{"compound": "trigonal GaPd₂Te₃", "space_group": "P3̄m1", "method": "r2SCAN+rVV10", "unscreened intraband plasma energy [eV]": 3.07, "lowest principal unscreened plasma frequency [eV]": 2.82, "first (lowest) plasmon energy [eV]": 16.99, "localized surface plasmon resonance quality factor −ε_1/ε_2 at 633 nm": 0.53, "percentage of solar radiation absorbed by an opaque slab [%]": 33, "luminous transmittance of a 10 nm thick film [%]": 20}
{"compound": "Ti3Sn2O10", "space_group": "Cmm2", "method": "HSE06 hybrid DFT", "calculated VBM–CBM gap [eV]": 3.40}
{"compound": "orthorhombic Sr₅Sb₄", "space_group": "Cmce", "system": "121Sb Mössbauer parameters", "method": "r2SCAN+rVV10", "average isomer shift relative to InSb [mm/s]": 1.11}
{"compound": "orthorhombic In₅Ir₂Y", "space_group": "Immm", "method": "r2SCAN meta-GGA", "reflectance (λ = 450 nm) [%]": 52, "reflectance (λ = 550 nm) [%]": 51, "reflectance (λ = 633 nm) [%]": 50, "reflectance (λ = 650 nm) [%]": 50}
{"compound": "monoclinic C₁₆H₁₄", "space_group": "P2₁", "method": "r2SCAN+rVV10", "C 2p electron count per atom (filled states)": 3.1, "occupied C 2p band center relative to the valence band maximum [eV]": -4.91, "H 1s electron count per atom (filled states)": 0.7, "occupied H 1s band center relative to the valence band maximum [eV]": -5.70}
{"compound": "orthorhombic RuMnCr", "space_group": "Imma", "method": "r2SCAN meta-GGA", "absorptive part of the interband relative permittivity at 0.5 eV": 100, "absorptive part of the interband relative permittivity at 0.75 eV": 73, "absorptive part of the interband relative permittivity at 1 eV": 63, "absorptive part of the interband relative permittivity at 1.25 eV": 55, "absorptive part of the interband relative permittivity at 1.5 eV": 48, "absorptive part of the interband relative permittivity at 2 eV": 41}
{"compound": "monoclinic Cu₅Rh", "space_group": "C2/m", "method": "r2SCAN meta-GGA", "elastic modulus c46 [GPa]": -8.9}
{"compound": "FeNi6Pd", "space_group": "P-6m2", "method": "r2SCAN meta-GGA", "average QTAIM charge of Fe [e]": 0.52, "average QTAIM charge of Ni [e]": -0.03, "average QTAIM charge of Pd [e]": -0.36}
{"compound": "Ba2Pt5Ag5", "space_group": "Pmmm", "method": "r2SCAN meta-GGA", "Ba-5d N(E_F) per eV per Ba atom": 0.13, "Pt-5d N(E_F) per eV per Pt atom": 0.38, "Ag-4d N(E_F) per eV per Ag atom": 0.036}
{"compound": "Na2LiIBr6", "space_group": "P1", "method": "r2SCAN+rVV10 shifted to the HSE06 gap", "calculated onset–gap separation (E_onset − E_gap) [eV]": 0.16, "direct optical absorption onset E_onset at 10 μm⁻¹ [eV]": 2.66, "α_dir(589 nm) [per μm]": 0.00, "theoretical maximum power conversion efficiency of a 0.5 μm thick solar cell from direct absorption [%]": 11.4}
{"compound": "monoclinic NiCo₃B₄", "space_group": "Pm", "method": "r2SCAN meta-GGA", "CIELAB lightness": 80, "CIELAB red-green coordinate a*": 0.00, "b* (CIELAB color)": 8, "CIE 1976 a,b chroma": 8}
{"compound": "orthorhombic Pd₈Mn₂S", "space_group": "Immm", "method": "r2SCAN meta-GGA", "⟨V_Bader⟩(Mn) [Å^3]": 11.0, "⟨V_Bader⟩(Pd) [Å^3]": 16.5, "⟨V_Bader⟩(S) [Å^3]": 13.2}